Calculated properties

| compound | space group | system | functional | remark | result |
|---|---|---|---|---|---|
| monoclinic Y2Mn2Ga2Ge | C2/m | - | DFT-r2SCAN | - | density 6.352 g/cm3; average nearest-neighbor distance 2.485 Å; lattice parameter a 11.10 Å; b-axis length 3.936 Å; lattice constant c 7.525 Å; conventional-cell β 127.4 ° |
| monoclinic Ru3Cu2Co2 | C2/m | on the lattice of Ru3Rh2Co2 | DFT-PBEsol | - | average nearest-neighbor distance 2.534 Å; avg. NN distance at the Cu site (12 neighbors) 2.630 Å |
| tetragonal ScTiPd6 | P4/mmm | -1% biaxial strain in the (001) plane | OFR2 | doubtful | density of states within about 0.2 eV of the Fermi energy 0.497 states/eV per atom |
| Nb2Ta2S7Te | Pm | - | TASK | - | density of states within about 0.4 eV of the Fermi energy 0.552 states/eV per atom |